{"compound": "In4Al3GaO12", "space_group": "R3", "method": "MACE-MPA-0 (machine-learned potential)", "VRH shear modulus G [GPa]": 82.73, "isotropic Young's modulus in the Voigt–Reuss–Hill (VRH) scheme [GPa]": 215.7, "ω_max(Γ) of the simulation cell [1/cm]": 654.7, "Poisson's ratio ν_H in the Hill approximation": 0.304, "isotropic aggregate V_P [km/s]": 6.969, "S-wave velocity of the polycrystalline material [km/s]": 3.700}
{"compound": "BaAg2TiSe4", "space_group": "I222", "method": "PET-MAD-S 1.6 (machine-learned potential)", "VRH shear modulus G [GPa]": 12.90, "isotropic Young's modulus in the Voigt–Reuss–Hill (VRH) scheme [GPa]": 34.58, "Poisson's ratio ν_H in the Hill approximation": 0.340, "isotropic aggregate V_P [km/s]": 3.121, "S-wave velocity of the polycrystalline material [km/s]": 1.536, "Debye temperature (elastic) [K]": 170.7}
{"compound": "In3Al2PAs4", "space_group": "Cm", "method": "PET-OMat-S (machine-learned potential)", "VRH shear modulus G [GPa]": 31.36, "isotropic Young's modulus in the Voigt–Reuss–Hill (VRH) scheme [GPa]": 79.48, "Poisson's ratio ν_H in the Hill approximation": 0.267, "theoretical Vickers hardness (H_v, empirical model) [GPa]": 4.735, "isotropic aggregate V_P [km/s]": 4.634, "S-wave velocity of the polycrystalline material [km/s]": 2.611}
{"compound": "InGa4As2P3", "space_group": "P1", "method": "PET-OMat-S+D3(BJ) (machine-learned potential)", "VRH shear modulus G [GPa]": 40.01, "isotropic Young's modulus in the Voigt–Reuss–Hill (VRH) scheme [GPa]": 101.1, "ω_max(Γ) of the simulation cell [1/cm]": 366.8, "excess enthalpy over a mechanical mixture of I-4 InGa4As5 and I-4 InGa4P5 [meV per atom]": 2.920, "Poisson's ratio ν_H in the Hill approximation": 0.264, "theoretical Vickers hardness (H_v, empirical model) [GPa]": 6.041}
{"compound": "CaPbMo2O8", "space_group": "I-4", "method": "CHGNet 0.3.0 (machine-learned potential)", "VRH shear modulus G [GPa]": 17.35, "isotropic Young's modulus in the Voigt–Reuss–Hill (VRH) scheme [GPa]": 47.92, "elastic tensor component C11 [GPa]": 98.99, "elastic tensor component C12 [GPa]": 62.05, "elastic tensor component C13 [GPa]": 53.45, "elastic tensor component C33 [GPa]": 77.12}
{"compound": "TiTa2AlC2", "space_group": "P3m1", "method": "PET-MAD-S 1.6 (machine-learned potential)", "VRH shear modulus G [GPa]": 112.6, "isotropic Young's modulus in the Voigt–Reuss–Hill (VRH) scheme [GPa]": 269.7, "elastic tensor component C11 [GPa]": 298.7, "elastic tensor component C12 [GPa]": 79.05, "elastic tensor component C13 [GPa]": 93.70, "elastic tensor component C33 [GPa]": 218.4}
{"compound": "Mn2FeNi", "space_group": "P4mm", "method": "PET-OMat-S (machine-learned potential)", "VRH shear modulus G [GPa]": 76.18, "isotropic Young's modulus in the Voigt–Reuss–Hill (VRH) scheme [GPa]": 185.0, "elastic tensor component C11 [GPa]": 236.2, "elastic tensor component C12 [GPa]": -21.89, "elastic tensor component C13 [GPa]": 94.15, "elastic tensor component C33 [GPa]": 188.7}
{"compound": "W3GeSi5", "space_group": "Cm", "method": "PET-MAD-S 1.6 (machine-learned potential)", "VRH shear modulus G [GPa]": 167.2, "isotropic Young's modulus in the Voigt–Reuss–Hill (VRH) scheme [GPa]": 391.0}
{"compound": "Mg8Si3Ge", "space_group": "Pm-3m", "method": "LDA", "VRH shear modulus G [GPa]": 48.92, "isotropic Young's modulus in the Voigt–Reuss–Hill (VRH) scheme [GPa]": 115.2, "ω_max(Γ) of the simulation cell [1/cm]": 346.1, "excess enthalpy over a mechanical mixture of Fm-3m Mg2Si and Fm-3m Mg2Ge [meV per atom]": -0.049, "Poisson's ratio ν_H in the Hill approximation": 0.178, "isotropic aggregate V_P [km/s]": 7.327}
{"compound": "Na4BaSrCd2Sb4", "space_group": "Pm", "method": "SevenNet-l3i5 (machine-learned potential)", "VRH shear modulus G [GPa]": 6.50, "isotropic Young's modulus in the Voigt–Reuss–Hill (VRH) scheme [GPa]": 17.97, "ω_max(Γ) of the simulation cell [1/cm]": 169.8, "excess enthalpy over a mechanical mixture of Pmc21 Na2SrCdSb2 and Pmc21 Na2BaCdSb2 [meV per atom]": 1.364, "Poisson's ratio ν_H in the Hill approximation": 0.383, "isotropic aggregate V_P [km/s]": 2.733}
{"compound": "NiPt2Pd3Si3", "space_group": "Amm2", "method": "PET-OMat-S (machine-learned potential)", "VRH shear modulus G [GPa]": 31.18, "isotropic Young's modulus in the Voigt–Reuss–Hill (VRH) scheme [GPa]": 88.33, "ω_max(Γ) of the simulation cell [1/cm]": 376.8, "excess enthalpy over a mechanical mixture of Amm2 PtPdSi and Amm2 NiPdSi [meV per atom]": -28.24, "Poisson's ratio ν_H in the Hill approximation": 0.416, "isotropic aggregate V_P [km/s]": 4.402}
{"compound": "MnZn3S4", "space_group": "Pm-3m", "method": "LDA", "VRH shear modulus G [GPa]": 52.42, "isotropic Young's modulus in the Voigt–Reuss–Hill (VRH) scheme [GPa]": 133.8, "ω_max(Γ) of the simulation cell [1/cm]": 300.2, "max. atomic spin moment m_s [Bohr magnetons]": 3.696, "excess enthalpy over a mechanical mixture of Fm-3m MnS and Fm-3m ZnS [meV per atom]": 5.291, "Poisson's ratio ν_H in the Hill approximation": 0.276}
{"compound": "Cd5HgS5Se", "space_group": "P31m", "method": "PBEsol", "VRH shear modulus G [GPa]": 16.66, "isotropic Young's modulus in the Voigt–Reuss–Hill (VRH) scheme [GPa]": 45.69, "elastic tensor component C11 [GPa]": 82.89, "elastic tensor component C12 [GPa]": 50.86}
{"compound": "MgCd2ZnTe4", "space_group": "I-4", "method": "MACE-MPA-0 (machine-learned potential)", "VRH shear modulus G [GPa]": 13.81, "isotropic Young's modulus in the Voigt–Reuss–Hill (VRH) scheme [GPa]": 36.78, "elastic tensor component C11 [GPa]": 47.20, "elastic tensor component C12 [GPa]": 30.87, "elastic tensor component C13 [GPa]": 31.16, "elastic tensor component C33 [GPa]": 46.78}
{"compound": "silicon", "method": "AM05", "VRH shear modulus G [GPa]": 62.16, "isotropic Young's modulus in the Voigt–Reuss–Hill (VRH) scheme [GPa]": 152.5, "elastic tensor component C11 [GPa]": 156.4, "elastic tensor component C12 [GPa]": 61.10, "elastic tensor component C44 [GPa]": 74.26, "Poisson's ratio ν_H in the Hill approximation": 0.226, "expt.": "shear modulus = 66.2 GPa, Young's modulus = 161 GPa (polycrystal), C11 = 165 GPa (diamond, single crystal), C12 = 64 GPa (cubic, single crystal, 298 K), C44 = 79.6 GPa (cubic, single crystal, 298 K), Poisson's ratio = 0.28 (diamond cubic, 300 K, (100) orientation)"}
{"compound": "HfZrSiGeO8", "space_group": "I-4m2", "method": "SevenNet-l3i5+D3(BJ) (machine-learned potential)", "VRH shear modulus G [GPa]": 88.56, "isotropic Young's modulus in the Voigt–Reuss–Hill (VRH) scheme [GPa]": 233.2, "elastic tensor component C11 [GPa]": 377.9, "elastic tensor component C12 [GPa]": 74.70, "elastic tensor component C13 [GPa]": 144.6, "elastic tensor component C33 [GPa]": 446.9}